First-principles data

[HSE06] Ca3PbGa4O10 (P1) (remark: doubtful: it includes the strain energy of another functional's geometry): energy of mixing from Ca2Ga2O5 and Pb2Ga2O5 in the Ima2 structure = 5.793 meV/atom